DFT results

compound, space group, system, theory, result
hexagonal WC, -, +0.75% (11-20) biaxial strain, LDA, electronic DOS in a window of about ±0.2 eV centered on the Fermi energy 0.147 states/eV per atom; strain energy 3.180 meV atom⁻¹; average of the two in-plane principal stresses (tension taken as positive) 6.855 GPa
Sr2AgAuBi2, P-4m2, -, v2-sregTM, electronic DOS in a window of about ±0.2 eV centered on the Fermi energy 0.084 states/eV per atom
Sc6AlGaO2, Fmmm, -0.5% uniaxial deformation along [010], r2SCAN-L, electronic DOS in a window of about ±0.2 eV centered on the Fermi energy 0.554 states/eV per atom
MoReSe4, -, "freestanding sheet, +1% uniaxial strain along the shortest lattice vector, other dimensions fixed", r²SCAN, electronic DOS in a window of about ±0.2 eV centered on the Fermi energy 0.546 states/eV per atom; strain energy 0.695 meV atom⁻¹; uniaxial stress (tension positive) 0.622 N/m
RbKHgSb, P-6m2, -, r²SCAN, electronic DOS in a window of about ±0.2 eV centered on the Fermi energy 0.522 states/eV per atom
VCl3, C2/m, -, rVV10, electronic DOS in a window of about ±0.2 eV centered on the Fermi energy 0.846 states/eV per atom; spin polarization P close to the Fermi level 100 %; maximum spin magnetic moment on a single atom 1.780 Bohr magnetons
PtBi2SnO6, R3, -, r²SCAN, electronic DOS in a window of about ±0.2 eV centered on the Fermi energy 0.464 states/eV per atom
Ga4SSe5, C2/m, -, GGA-PBEsol, electronic DOS in a window of about ±0.2 eV centered on the Fermi energy 0.232 states/eV per atom
Al3P2Sb, Immm, -, LDA, electronic DOS in a window of about ±0.2 eV centered on the Fermi energy 0.266 states/eV per atom
MgCdHg2Te4, P4mm, -, PBEsol+D3(BJ), electronic DOS in a window of about ±0.2 eV centered on the Fermi energy 0.493 states/eV per atom
Bi2RuFeO6, P4/mmm, P = 10 GPa, LDA, electronic DOS in a window of about ±0.2 eV centered on the Fermi energy 0.547 states/eV per atom; spin polarization P close to the Fermi level -33.10 %; maximum spin magnetic moment on a single atom 3.117 Bohr magnetons
Fe2CoAl2Ga2, Fmmm, -, AM05, electronic DOS in a window of about ±0.2 eV centered on the Fermi energy 0.433 states/eV per atom
Nb4Ga3, P6/mmm, -0.5% uniaxial deformation along [1-100], AM05, electronic DOS in a window of about ±0.2 eV centered on the Fermi energy 0.850 states/eV per atom
BaCo6As2, P4/mmm, +2.4% (001) biaxial strain, LDA, electronic DOS in a window of about ±0.2 eV centered on the Fermi energy 1.125 states/eV per atom; spin polarization P close to the Fermi level -25.44 %; maximum spin magnetic moment on a single atom 1.686 Bohr magnetons
bcc Sn, Im-3m, at 1.5 GPa, LDA, electronic DOS in a window of about ±0.2 eV centered on the Fermi energy 0.577 states/eV per atom; ⟨vF⟩ 14.71 10⁵ m/s
Sc3CuO, Cmcm, P = 6 GPa, r²SCAN, electronic DOS in a window of about ±0.2 eV centered on the Fermi energy 0.805 states/eV per atom
In3S4, R-3m, -, r2SCAN+rVV10, electronic DOS in a window of about ±0.2 eV centered on the Fermi energy 0.144 states/eV per atom
TiPbSe, P4/nmm, -, WC, electronic DOS in a window of about ±0.2 eV centered on the Fermi energy 0.619 states/eV per atom
PtBi2, C2/m, -, GGA-PBEsol, electronic DOS in a window of about ±0.2 eV centered on the Fermi energy 0.359 states/eV per atom; G_VRH 23.27 GPa; E_VRH 62.73 GPa; polycrystalline Poisson's ratio ν (Hill average) 0.348; longitudinal sound velocity vl (polycrystalline) 2.721 km/s; polycrystalline transverse sound velocity 1.313 km/s
Ba2Au4GaGe3, P-4m2, -, r²SCAN, electronic DOS in a window of about ±0.2 eV centered on the Fermi energy 0.457 states/eV per atom
Sc3CoAg2, P4/mmm, in the unit cell of Sc3CoCu2, r²SCAN, electronic DOS in a window of about ±0.2 eV centered on the Fermi energy 0.705 states/eV per atom
Co3Mn2Al2Ni, P-4m2, -, r²SCAN, electronic DOS in a window of about ±0.2 eV centered on the Fermi energy 0.343 states/eV per atom; spin polarization P close to the Fermi level 79.33 %; maximum spin magnetic moment on a single atom 3.006 Bohr magnetons
Cu2As2O2SSe, P4mm, -, r2SCAN+D4, electronic DOS in a window of about ±0.2 eV centered on the Fermi energy 0.135 states/eV per atom
Zr2PdZn, Fm-3m, -, rev-vdW-DF2, electronic DOS in a window of about ±0.2 eV centered on the Fermi energy 1.390 states/eV per atom; ⟨vF⟩ 2.748 10⁵ m/s